DFT results

Fr2RbBiF6 (Fm-3m); PBEsol; Voigt-Reuss-Hill Poisson ratio ν_VRH: 0.374
monoclinic BrTeTl₃ (#12), (100) biaxial strain, ε = +3%; HSE06 (remark: without LO-TO splitting); highest optical phonon frequency at Γ: 97 cm-1
rhombohedral BeCs₂P₂Rb₂ (#166); PET-OMAD-S (machine-learned potential); V/N: 37.0 Å^3/atom
zinc-blende BeSe (F-43m), +1.2% biaxial strain in the (111) plane; SevenNet-l3i5 (machine-learned potential); lowest optical-branch frequency at the BZ center (negative for an imaginary mode): 457.2 cm-1
Mg2Pt6C (Fm-3m); HSE06; heat of formation: -0.58 eV per atom
rhombohedral AlBiO₃ (#161); PET-OMAD-S (machine-learned potential); V/N: 11.0 Å^3/atom
hexagonal ordered Cd₀.₅Mg₀.₅O (#194); r2SCAN; lowest optical-branch frequency at the BZ center (negative for an imaginary mode): -158.0 cm-1
orthorhombic CN₃Ti₄ (#65); PBEsol; heat of formation: -1.73 eV per atom
tetragonal AuTa (#123), (3,3) superlattice; r2SCAN; intrinsic resistivity at 300 K: 26.5 uOhm cm
rhombohedral LuNaO₂ (#160), cell parameters taken from NaScO₂; r2SCAN (remark: doubtful: two programs disagree under PBEsol); calculated energy gap: 4.48 eV
SrAl4 (I4/mmm); HSE12; calculated energy gap: 0.00 eV
trigonal AgPt₂S₃ (#164); r2SCAN+SOC; V/N: 18.7 Å^3/atom